Compound & Symmetry & Method & Remark & me* [m0] \\
\hline
AlPdTiLi & F-43m, #216 & AM05 & - & 2.12 \\
YIrH6 & R-3m & r2SCAN & doubtful & 0.66 \\
H2InCl5 & P1, #1 & rVV10 & - & 0.70 \\
In2Ga2AlSb5 & I-4m2 & r2SCAN & - & 0.03 \\
Al4AsSb3 & R3m & HSE06 & - & 0.14 \\
AuCs2H5 & I4mm, #107 & PBEsol+SOC & - & 0.78 \\
SnAg2MgSe4 & I-42m, #121 & rMS-RPBEl & doubtful: the gap is so narrow that the bands may be inverted & 0.07 \\
Zn4Cd2Se3Te3 & P3m1, #156 & r2SCAN+rVV10 & - & 0.11 \\
Rb2K2SeTe & R3m, #160 & r2SCAN+D3(BJ) & - & 0.33 \\
AuSrSF & P4/nmm, #129 & HSE06 & - & 0.36 \\
PbSnMg2PAs3 & P1, #1 & MGGAC & doubtful & 0.15 \\
Al2Cd3Se6 & R3, #146 & r2SCAN+D4 & - & 0.18 \\